Simulation summary

With scalar-relativistic r2SCAN, we obtain for a single gas-phase pair of neutral N and Y atoms (lowest electronic state found, the interaction energy over the bare nuclei's repulsion) (remark: not checked against measurements) a φ(r = 0.45 Å) of 0.0907, a φ(r = 0.5 Å) of 0.0750, a φ(r = 0.6 Å) of 0.0524, a φ(r = 0.7 Å) of 0.0361, a φ(r = 0.8 Å) of 0.0241 and a φ(r = 0.9 Å) of 0.0155.
Calculations on a single gas-phase pair of neutral Ni and Tl atoms (lowest electronic state found, the interaction energy over the bare nuclei's repulsion) with scalar-relativistic r2SCAN (remark: not checked against measurements; lacks spin-orbit coupling, which matters here) yield a φ(r = 1.6 Å) of 0.000543, a φ(r = 1.8 Å) of 0.000175, a φ(r = 2 Å) of 9.03e-07 and a φ(r = 2.2 Å) of -0.000102.
With scalar-relativistic r2SCAN, we obtain for a single gas-phase pair of neutral Li and Cr atoms (lowest electronic state found, the interaction energy over the bare nuclei's repulsion) (remark: not checked against measurements) a φ(r = 0.7 Å) of 0.0464, a φ(r = 0.8 Å) of 0.0331, a φ(r = 0.9 Å) of 0.0235, a φ(r = 1 Å) of 0.0170, a φ(r = 1.1 Å) of 0.0129 and a φ(r = 1.2 Å) of 0.00987.
Calculations on a single gas-phase pair of neutral B and In atoms (lowest electronic state found, the interaction energy over the bare nuclei's repulsion) with scalar-relativistic r2SCAN (remark: not checked against measurements) yield a φ(r = 0.125 Å) of 0.395, a φ(r = 0.15 Å) of 0.345, a φ(r = 0.2 Å) of 0.272, a φ(r = 0.25 Å) of 0.214, a φ(r = 0.3 Å) of 0.169 and a φ(r = 0.35 Å) of 0.135.
With scalar-relativistic r2SCAN, we obtain for a single gas-phase pair of neutral K and I atoms (lowest electronic state found, the interaction energy over the bare nuclei's repulsion) (remark: not checked against measurements) a φ(r = 2 Å) of 0.000560, a φ(r = 2.2 Å) of 3.67e-05, a φ(r = 2.4 Å) of -0.000307 and a φ(r = 2.6 Å) of -0.000526.
With scalar-relativistic r2SCAN, we obtain for a single gas-phase pair of neutral Br and Ru atoms (lowest electronic state found, the interaction energy over the bare nuclei's repulsion) (remark: not checked against measurements) a φ(r = 0.3 Å) of 0.129, a φ(r = 0.35 Å) of 0.100, a φ(r = 0.4 Å) of 0.0806, a φ(r = 0.45 Å) of 0.0654, a φ(r = 0.5 Å) of 0.0517 and a φ(r = 0.6 Å) of 0.0336.
Calculations on a single gas-phase pair of neutral Cs and Bi atoms (lowest electronic state found, the interaction energy over the bare nuclei's repulsion) with scalar-relativistic r2SCAN (remark: not checked against measurements; lacks spin-orbit coupling, which matters here) yield a φ(r = 2 Å) of 0.000318, a φ(r = 2.2 Å) of 0.000165, a φ(r = 2.4 Å) of 8.07e-05, a φ(r = 2.6 Å) of 3.78e-05, a φ(r = 2.8 Å) of -3.89e-06 and a φ(r = 3 Å) of -2.94e-05.
Calculations on a single gas-phase pair of neutral N and Pd atoms (lowest electronic state found, the interaction energy over the bare nuclei's repulsion) with scalar-relativistic r2SCAN (remark: not checked against measurements) yield a φ(r = 1 Å) of 0.00771, a φ(r = 1.1 Å) of 0.00470, a φ(r = 1.2 Å) of 0.00262, a φ(r = 1.3 Å) of 0.00119, a φ(r = 1.4 Å) of 0.000234 and a φ(r = 1.5 Å) of -0.000372.
With scalar-relativistic r2SCAN, we obtain for an isolated pair of neutral Kr and La atoms (lowest electronic state found, the interaction energy over the bare nuclei's repulsion) (remark: not checked against measurements; r2SCAN's free La atom has a configuration that isn't the lowest in CCSD(T)) a φ(r = 1.1 Å) of 0.00656, a φ(r = 1.2 Å) of 0.00503, a φ(r = 1.3 Å) of 0.00383, a φ(r = 1.4 Å) of 0.00291, a φ(r = 1.5 Å) of 0.00220 and a φ(r = 1.6 Å) of 0.00168.
Calculations on an isolated pair of neutral Ni and Rh atoms (lowest electronic state found, the interaction energy over the bare nuclei's repulsion) with scalar-relativistic r2SCAN (remark: not checked against measurements) yield a φ(r = 0.7 Å) of 0.0215, a φ(r = 0.8 Å) of 0.0141, a φ(r = 0.9 Å) of 0.00945, a φ(r = 1 Å) of 0.00639, a φ(r = 1.1 Å) of 0.00427 and a φ(r = 1.2 Å) of 0.00280.
With scalar-relativistic r2SCAN, we obtain for an isolated pair of neutral Sr and Os atoms (lowest electronic state found, the interaction energy over the bare nuclei's repulsion) (remark: not checked against measurements; lacks spin-orbit coupling, which matters here) a φ(r = 1.1 Å) of 0.00369, a φ(r = 1.2 Å) of 0.00250, a φ(r = 1.3 Å) of 0.00167, a φ(r = 1.4 Å) of 0.00110, a φ(r = 1.5 Å) of 0.000697 and a φ(r = 1.6 Å) of 0.000425.
Calculations on a single gas-phase pair of neutral V and Y atoms (lowest electronic state found, the interaction energy over the bare nuclei's repulsion) with scalar-relativistic r2SCAN (remark: not checked against measurements; r2SCAN's free V atom has a configuration that isn't the lowest in CCSD(T)) yield a φ(r = 0.9 Å) of 0.0129, a φ(r = 1 Å) of 0.00900, a φ(r = 1.1 Å) of 0.00617, a φ(r = 1.2 Å) of 0.00418, a φ(r = 1.3 Å) of 0.00278 and a φ(r = 1.4 Å) of 0.00178.
Calculations on an isolated pair of neutral Rb and Os atoms (lowest electronic state found, the interaction energy over the bare nuclei's repulsion) with scalar-relativistic r2SCAN (remark: not checked against measurements) yield a φ(r = 0.8 Å) of 0.0118, a φ(r = 0.9 Å) of 0.00814 and a φ(r = 1 Å) of 0.00564.
Calculations on a single gas-phase pair of neutral He and Ta atoms (lowest electronic state found, the interaction energy over the bare nuclei's repulsion) with scalar-relativistic r2SCAN (remark: not checked against measurements; lacks spin-orbit coupling, which matters here) yield a φ(r = 2 Å) of 0.000407, a φ(r = 2.2 Å) of 0.000324, a φ(r = 2.4 Å) of 0.000262, a φ(r = 2.6 Å) of 0.000206, a φ(r = 2.8 Å) of 0.000158 and a φ(r = 3 Å) of 0.000119.
With scalar-relativistic r2SCAN, we obtain for an isolated pair of neutral Y and Xe atoms (lowest electronic state found, the interaction energy over the bare nuclei's repulsion) (remark: not checked against measurements) a φ(r = 0.35 Å) of 0.0951, a φ(r = 0.4 Å) of 0.0745, a φ(r = 0.45 Å) of 0.0600, a φ(r = 0.5 Å) of 0.0496, a φ(r = 0.6 Å) of 0.0346 and a φ(r = 0.7 Å) of 0.0239.
With scalar-relativistic r2SCAN, we obtain for a single gas-phase pair of neutral Be and Os atoms (lowest electronic state found, the interaction energy over the bare nuclei's repulsion) (remark: not checked against measurements; lacks spin-orbit coupling, which matters here) a φ(r = 1.3 Å) of 0.00222, a φ(r = 1.4 Å) of 0.00113, a φ(r = 1.5 Å) of 0.000340, a φ(r = 1.6 Å) of -0.000216 and a φ(r = 1.8 Å) of -0.000846.